r2SCAN on r2SCAN+rVV10 geometries predicts that a surface Hf atom (bonded to 6 O, and to N of the adsorbate; 3.2 Å below the adsorbate-free surface's top heavy atom) beside intact adsorbed HNEt2 on a-HfO₂ functionalized with OH at 6.7 groups/nm² (coverage 0.84 per nm²) (remark: one small patch, and a learned potential made the glass) has a Bader atomic charge q(Hf) in the electronic ground state of 2.62 e and a Bader charge of Hf with the core hole (hole charge included) of 2.76 e.